Computed values

crystal	space group	system	method	remark	result
anatase (TiO2)	-	copper incorporated on the titanium sublattice (Cu_Ti), charge 0, spin 3/2, about C2v symmetry, nucleus: O with 2 Ti at 1.88 to 1.96 Å and 1 Cu at 1.96 Å, 1.96 Å from the atom with the most spin, mean of 2 alike	r2SCAN on HSE06 geometries	a lower, rearranged state exists	¹⁷O nuclear quadrupole coupling e²Qq/h -3.71 MHz; Voronoi spin population of the atom 0.134 electrons
diamond cubic Si	-	vacancy–aluminum defect pair (V_Si–Al_Si), charge -2, spin 1/2, about C2h symmetry, nucleus: Si with 3 Si at 2.35 to 2.41 Å and 1 Al at 2.74 Å, with the most spin, mean of 4 alike	hybrid DFT (HSE06)	the isotropic part lacks core polarization	²⁹Si principal hyperfine coupling constant (smallest in magnitude) -138 MHz; ²⁹Si hyperfine parameter A2 (principal values ordered by magnitude) -140 MHz; largest-magnitude principal value of the ²⁹Si hyperfine tensor -187 MHz
H2O* + I* → HI* + OH* on NiSi(111) (Ni/Si termination)	-	-	rev-vdW-DF2	this method missed its lab check	barrier height from the separately adsorbed reactants 0.61 eV
atomic oxygen adsorbed on Ti5Si3(0001) exposing both Si and Ti atoms	-	-	rev-vdW-DF2	this method missed its lab check; the program warned about an electronic state; an adsorbed atom has sunk below the surface	formation energy referenced to gas-phase H2O and H2 -3.50 eV
amorphous In-Ga-Zn-O (In:Ga:Zn = 1:2:1)	-	Ga atom (bonded to 5 O; 2.57 Å from the defect) at interstitial H (charge -1; as a hydroxyl; nearest metals Ga at 2.5 Å, Ga at 2.6 Å, Ga at 2.6 Å, Ga at 2.6 Å and In at 2.6 Å)	LAK on r2SCAN geometries	such values missed their lab check; a learned potential made the glass; metals trap two of the electrons, and in HSE06 such forms are almost never as stable as charge +1	⁷¹Ga quadrupole coupling constant (C_Q) -22.9 MHz
[Ti(OH)2(H2O)4]⁺ cation in water	-	octahedral, one unpaired electron	ωB97M-V/SMD//B3LYP-D4 with 12 explicit outer waters	-	mean total outer-water charge ⟨Q_IAO⟩ 0.33 e
a free-standing (110) film of 5 cation layers cut from rutile (P42/mnm) SnO2	-	bare	r2SCAN+rVV10	not checked against measurements	separation of cation layers 1 and 2 (layer 1 outermost, mean of the two faces) 3.401 Å; separation of cation layers 2 and 3 (layer 1 outermost, mean of the two faces) 3.356 Å
interstitial O2 molecule in amorphous In-Ga-Zn oxide (In:Ga:Zn = 5:1:6)	-	site adjoining a void, optimized at q = 0 to O2 of spin multiplicity 3, one O with a 2.27 Å bond to Zn, the other with no M–O bond, εF at the CBM, chemical potential from O2 gas	hybrid DFT (HSE06)	a learned potential made the glass; not checked against measurements, and a related check on crystals missed; without dispersion; one site in one model	formation energy of the defect in the 0 charge state 1.17 eV; formation energy of the defect in the -1 charge state 0.48 eV; formation energy of the defect in the -2 charge state 0.10 eV
wurtzite AlN doped with 16.7% Lu on the cation sites	-	zero pressure, one Al40Lu8N48 SQS	hybrid DFT (HSE06)	the same calculation in r2SCAN+rVV10 missed its lab check	ε∞ perpendicular to c 4.49; high-frequency dielectric constant parallel to the c axis 4.66
a-InGaZnO4 (low density, 4.75 g/cc)	-	O atom (bonded to 3 In; 3.45 Å from the defect) at an O vacancy holding one H (charge -1; as H on metal; the missing O was bonded to 2 In, 1 Ga and 1 Zn; nearest metals Ga at 1.7 Å, Zn at 2.6 Å, In at 2.6 Å, In at 3.0 Å and Zn at 3.4 Å)	DFT (r2SCAN)	such values missed their lab check; a learned potential made the glass; it may ionize in a larger cell; metals trap two of the electrons, and in HSE06 such forms are almost never as stable as charge +1; includes a lasting rearrangement of the glass	¹⁷O quadrupolar coupling constant C_Q 5.25 MHz; quadrupole asymmetry parameter η 0.67
the aqueous equilibrium [HfF2(H2O)6]²⁺ + F⁻ ⇌ [HfF3(H2O)5]⁺ + H2O	-	-	r2SCAN-D4/SMD//B3LYP-D4 with no outer waters	the same calculation in ωB97M-V/SMD missed its lab check; the method's mean absolute error on like measurements is 8.8 log units; a structure keeps a stray imaginary mode	log10 of the association constant at 25 °C 24.8
amorphous SiO2 with 4.1 OH groups/nm²	-	C atom (in a molecule with no bond to the surface; bonded to 3 H and C; 3.2 Å above the adsorbate-free surface's top heavy atom; one of 2 alike) of intact adsorbed GaEt3, adsorbed at a surface density of 0.69 × 10¹⁴ per cm²	r2SCAN ΔSCF on r2SCAN+rVV10 geometries	its lab check passed, but had no case like this; one small patch, and a learned potential made the glass; the surface is metastable, as it has a lower form	C 1s core-level binding energy (CLBE, from the surface's pre-adsorption vacuum level, aligned to one measured peak) 289.28 eV
the aqueous cleavage of the Si-Br bond of Si(SiH3)3-Br (a cluster model of silicon after a halogen's etch) by HF	-	3 further explicit waters, etchant at 1 mol/L, associative path	ωB97M-V/SMD//B3LYP-D4	this method missed its lab check; rough, as its top isn't a saddle	activation free energy at 25 °C (largest rise from the reactants or any earlier minimum) 40.3 kJ mol⁻¹; per-bond log10 TST rate (rate in s⁻¹) for 1 M etchant at T = 25 °C 5.7; log_10 of the second-order transition-state theory rate constant per bond in M⁻¹ s⁻¹ (25 °C, dilute limit) 6.2
polar orthorhombic (Pca21) HfO2 with Lu on 12.5% of the cation sites and compensating vacancies on 3.12% of the O sites	-	stress-free, one quasi-random Hf28Lu4O62 cell, uniform polarization reversal with oxygen crossing the cation planes, through Pbcm	r2SCAN+rVV10	this method missed its lab check; real films switch at far lower fields	forward-switching intrinsic Ec, from the steepest gradient of the energy–polarization path 20.7 MV/cm; intrinsic coercive field from the maximum slope of the switching path, backward 27.8 MV/cm
Ru(C2H4)(CO)2⁻ formation from gaseous Ru(C2H4)(CO)3 by electron-induced dipolar dissociation with loss of CO⁺	-	-	r2SCAN-D4//ωB97X-D3(BJ)	not checked against measurements	thermochemical onset at 0 K 14.02 eV
ZrCo2Si2	I4/mmm	geometry optimized at the r²SCAN level	DFT (r2SCAN)	-	⟨vF⟩ 5.16 ×10⁵ m/s
charge-compensated Al-doped tetragonal ZrO2 (P42/nmc) with Al on 6.25% of cation sites and vacancies on 1.56% of O sites	-	in-plane cell vectors of the polar phase's (001) plane scaled by -3% biaxial strain, own orientation of lowest energy, one special quasi-random Zr30Al2O63 cell	r2SCAN+rVV10	-	unit-cell volume per cation site 32.72 Å^3; mean in-plane stress (tensile positive) -7.8 GPa
cyclo[C(CHC)CHCCHCHCH]* + * → cyclo[C(CHC)CCCHCHCH]* + H* over Ru(10-11)	-	-	harmonic transition-state theory on optB88-vdW//rev-vdW-DF2	the same calculation in rev-vdW-DF2 missed its lab check on barriers	base-10 logarithm of the forward reaction rate constant in s⁻¹ at 200 °C 7.3; base-10 logarithm of the forward reaction rate constant in s⁻¹ at 300 °C 8.4; base-10 logarithm of the forward reaction rate constant in s⁻¹ at 400 °C 9.1; log10(k_rev/s⁻¹) at 300 °C, per site at unit coverages 6.0
Si3N4/GaN(1-100)	-	N atom (bonded to 3 Si at 1.76 to 1.78 Å; 5.5 Å into the amorphous Si3N4 from the interface) in a stack	PBEsol ΔSCF on HSE06 geometries	atoms' shifts narrowly missed their lab check; one small model of the interface; includes this model's interface dipole	N 1s core-level shift with respect to the mean binding energy in the GaN interior -0.40 eV; nitrogen 1s binding energy shift excluding final-state effects, measured from the average line inside the GaN -1.14 eV; final-state contribution to the N 1s core-level shift relative to the mean line inside the GaN 0.74 eV
the third transition state in the aqueous cleavage of the Si-O bond of SiF3-OSiH3 (a cluster model of SiO2) by HF	-	3 further explicit waters, etchant at 1 mol/L, associative path; at this point: H transfer	ωB97M-V/SMD//B3LYP-D4	-	Wiberg bond index of the Si–O bond to the leaving group 0.47; IAO partial charge of the central Si 2.00 e; leaving-oxygen IAO charge -0.91 e
ordered Mg0.5Cd0.5Ag	Fm-3m	-	TASK	not checked against measurements	SF, summed over both spins 32.2 Å⁻²; ⟨vF⟩ 15.5 ×10⁵ m/s; N(EF) 0.240 states/(eV atom)
5-layer stack of MoS2 in AbA BcB AbA BaB CbC stacking	-	atomic planes listed from the bottom, A/B/C for anions and a/b/c for cations	r2SCAN+rVV10	-	out-of-plane distance between the interfacial atomic planes of layers 1 and 2 from the bottom 3.099 Å; out-of-plane distance between the interfacial atomic planes of layers 2 and 3 from the bottom 3.091 Å; out-of-plane distance between the interfacial atomic planes of layers 3 and 4 from the bottom 3.110 Å; out-of-plane distance between the interfacial atomic planes of layers 4 and 5 from the bottom 3.099 Å
monoclinic Ga2O3	-	tantalum incorporated on the gallium sublattice (Ta_Ga), at the 4i position with 6 O nearest neighbours at 2.00 Å on average	DFT (r2SCAN)	-	net atomic charge of Ta from Bader analysis, defect charge state +2 3.07 e
LaAuCd	P-62m	geometry optimized at the r²SCAN level	r2SCAN + Boltzmann transport with a constant mean free path	not checked against measurements	transverse orbital magnetoresistance Δρ/ρ at Bλ = 100 T nm (averaged over three axes) 1.9 %; transverse orbital magnetoresistance Δρ/ρ at Bλ = 1000 T nm (averaged over three axes) 55 %; longitudinal orbital MR ratio [ρ(B) − ρ(0)]/ρ(0) at Bℓ = 100 T nm, three-axis mean 0.82 %; longitudinal orbital MR ratio [ρ(B) − ρ(0)]/ρ(0) at Bℓ = 1000 T nm, three-axis mean 16 %